Simulation summary

ScPt₂Zn₃ [P6/mmm, no. 191], neutral zinc vacancy defect (VZn), supercell size: 36 atoms, reference: pure elements; DFT (PBEsol); E_f 1.18 eV
BiSb3S2Se4 [Pm]; HSE06+D3(BJ); heat of formation -0.33 eV/atom
W7Mo [Im-3m], neutral W vacancy (next to 8 W), 32-atom cell; DFT (r2SCAN); average outward movement of the atoms coordinating the defect site -0.025 Å; maximum atomic displacement in the host lattice 0.026 Å
Na₂SrThTe₄ [P2/m, no. 10], sulfur dopant on a tellurium site (STe) (next to 3 Na, 1 Sr and 2 Th), 1 out of 16; hybrid DFT (HSE06); length of lattice vector a 7.903 Å; b lattice parameter 4.581 Å; lattice parameter c 7.975 Å; mean distance between the dopant and its 6 nearest neighbours 3.240 Å; relative change in volume per atom -1.197 %
Ba4SrAu [P21/m], (010) surface, 12.5 Å film; DFT (r2SCAN); mean nearest-neighbour distance 3.423 Å; distance between the top and bottom atomic planes of the slab 12.09 Å; separation of the closest pair of atoms 3.119 Å
Ca₂H₃F [Pmc2₁, no. 26]; hybrid DFT (HSE06); energy relative to the composition-weighted average of CaF₂ and CaH₂ in their Pnma forms 16.99 meV/atom
Ca₂Pt₄Al₃Si [P-4m2, no. 115], neutral calcium vacancy defect (VCa), 30 atoms per supercell; DFT (PBEsol); DOS near EF (about ±0.4 eV) 0.453 states/eV per atom
Zr₂Nb₂WC₅ [Cm, no. 8], neutral tungsten on the niobium site (WNb) (site 2 of 2), 30 atoms per supercell; DFT (r2SCAN); DOS near EF (about ±0.4 eV) 0.293 states/eV per atom